First-principles data

At the r2SCAN+SOC level, conduction-band electrons in Cu$_2$Te$_2$Se$_5$ [#12] (remark: The undoped crystal's own electrons and holes change the coefficient by 10 μV/K or more up to 10²⁰ per cm³ at 300 K, up to 10²¹ at 600 K and up to 10²¹ at 900 K, and the second set's often at heavier doping and lower temperature too. Those values, of which some even have their sign reversed, hang on the overlap, and on giving electrons and holes the same relaxation time. r2SCAN can close a real gap) shows an absolute Seebeck coefficient S(T = 600 K) at doping level N = 1e+18 cm⁻³ of 13 μV/K, an absolute Seebeck coefficient S(T = 600 K) at doping level N = 1e+19 cm⁻³ of 12 μV/K and an absolute Seebeck coefficient S(T = 600 K) at doping level N = 1e+20 cm⁻³ of 3 μV/K.